Calculated properties

compound	symmetry	case	functional	remark	result
InBiBa2O6	#225	n-type conduction	r2SCAN + spin-orbit coupling	The undoped crystal's own electrons and holes change the coefficient by 10 μV/K or more up to 10¹⁸ per cm³ at 300 K, up to 10¹⁹ at 600 K and up to 10¹⁹ at 900 K, and the second set's often at heavier doping and lower temperature too. Those values hang on the gap, and on giving electrons and holes the same relaxation time. r2SCAN usually makes a gap too narrow. HSE06 gives these bands a gap of 0.89 eV	thermoelectric power (TEP) at 900 K with doping of 1e+18 per cubic centimetre -74 μV K⁻¹; thermoelectric power (TEP) at 900 K with doping of 1e+19 per cubic centimetre -78 μV K⁻¹; thermoelectric power (TEP) at 900 K with doping of 1e+20 per cubic centimetre -66 μV K⁻¹
Sn2Ag3Ge3P6	#217	-	DFT (r2SCAN)	-	average linear TEC at T = 100 K 7.6 ppm/°C; average linear TEC at T = 200 K 10.3 ppm/°C; average linear TEC at T = 300 K 11.2 ppm/°C; average linear TEC at T = 400 K 11.6 ppm/°C; average linear TEC at T = 500 K 11.8 ppm/°C; average linear TEC at T = 700 K 11.9 ppm/°C
Al7YN8	#8	hole carriers	HSE06 + spin-orbit coupling	The holes are so heavy that they may hop rather than move in bands, which the calculation assumes	largest ratio of power factor to scattering time at 300 K 9.8 ×10¹⁰ W/(m K² s); largest ratio of power factor to scattering time at 600 K 11 ×10¹⁰ W/(m K² s); largest ratio of power factor to scattering time at 900 K 12 ×10¹⁰ W/(m K² s)
TaCrMn2O6	#146	-	r2SCAN+U and HSE06	-	maximum thickness-shear electromechanical coupling coefficient k² 3.6 %; highest transverse thin-film piezoelectric coefficient e_31,f 1.10 C/m2; maximum energy harvesting figure of merit 4.9 GPa
rhombohedral AlBiO3	-	-	DFT (r2SCAN)	-	square root of the per-axis mean-square displacement (MSD) of Bi at 298 K 0.080 Å; square root of the per-axis mean-square displacement (MSD) of Al at 298 K 0.066 Å; square root of the per-axis mean-square displacement (MSD) of O at 298 K 0.079 Å
Ba2Ca2Sb2O	I4/mmm	holes	r2SCAN + spin-orbit coupling	The undoped crystal's own electrons and holes change the coefficient by 10 μV/K or more up to 10¹⁸ per cm³ at 600 K and up to 10¹⁹ at 900 K, and the second set's often at heavier doping and lower temperature too. Those values hang on the gap, and on giving electrons and holes the same relaxation time. r2SCAN usually makes a gap too narrow. HSE06 gives these bands a gap of 0.72 eV	thermoelectric power (TEP) at 300 K with doping of 1e+18 per cubic centimetre 361 μV K⁻¹; thermoelectric power (TEP) at 300 K with doping of 1e+19 per cubic centimetre 179 μV K⁻¹; thermoelectric power (TEP) at 300 K with doping of 1e+20 per cubic centimetre 54 μV K⁻¹; thermoelectric power (TEP) at 300 K with doping of 1e+21 per cubic centimetre 21 μV K⁻¹
BaN	C2/m	-	r2SCAN+rVV10	-	formation energy relative to the convex hull 22 meV per atom; cohesive energy E_c 4.20 eV/atom; ρ_calc 5.24 g cm⁻³
Tm2Ge2O7	P41212	at 600 K	DFT (r2SCAN)	-	phonon thermal conductivity along the a axis 2.3 W/(m K); κ_lat (b axis) 2.3 W/(m K); κ_ph ∥ c 2.8 W/(m K)
InBaAsO	#26	hole carriers	HSE06 + spin-orbit coupling	-	largest ratio of power factor to scattering time at 300 K 9.0 ×10¹⁰ W/(m K² s); largest ratio of power factor to scattering time at 600 K 22 ×10¹⁰ W/(m K² s); largest ratio of power factor to scattering time at 900 K 35 ×10¹⁰ W/(m K² s)
SrTeSe2	#6	-	HSE06 + spin-orbit coupling	-	intrinsic S at 600 K -256 μV K⁻¹; intrinsic S at 900 K -224 μV K⁻¹
RuTaAs	#216	-	DFT (r2SCAN)	-	square root of the per-axis mean-square displacement (MSD) of Ta at 298 K 0.056 Å; square root of the per-axis mean-square displacement (MSD) of Ru at 298 K 0.057 Å; square root of the per-axis mean-square displacement (MSD) of As at 298 K 0.064 Å
6R-calcium disilicide	#166	-	HSE06 + spin-orbit coupling	-	intrinsic S at 300 K -11 μV K⁻¹; intrinsic S at 600 K -21 μV K⁻¹; intrinsic S at 900 K -28 μV K⁻¹